First-principles data

According to r2SCAN on HSE06 geometries, a Ge atom occupying an Al lattice site next to a Si atom occupying an Al lattice site in w-AlN (charge -1, spin 1/2, about Cs symmetry, nucleus: Al with 4 N at 1.83 to 1.95 Å, 3.24 Å from the atom with the most spin, mean of 2 alike) (remark: this charge is never the stable one; the isotropic part lacks core polarization) has an isotropic ²⁷Al hyperfine coupling a of 9.24 MHz and an axial ²⁷Al hyperfine coupling b (A∥ = a + 2b) of 0.73 MHz.

At the r2SCAN on HSE06 geometries level, C on Al's site next to F on O's site in alpha-Al2O3 in R-3c (charge +3, spin 1/2, about C1 symmetry, nucleus: Al with 6 O at 1.83 to 2.00 Å, 1.88 Å from the atom with the most spin) (remark: the isotropic part lacks core polarization) shows an isotropic ²⁷Al hyperfine coupling a of -22.2 MHz and an axial ²⁷Al hyperfine coupling b (A∥ = a + 2b) of 0.71 MHz.